Calculated properties

## clean W(110), inhibitor layer of 3-hexyne (bound by hexyne → C6H9* + ½ H2), A = 1.48 nm², θ = 0.7 molecules nm⁻²
r2SCAN+rVV10 results
average C-W bond length to the surface: 2.25 Å
average Bader partial charge of the largest surface-bound fragment of a molecule: -1.40 e
change in cell dipole moment relative to the uninhibited surface, positive with the positive end outward: 0.42 e Å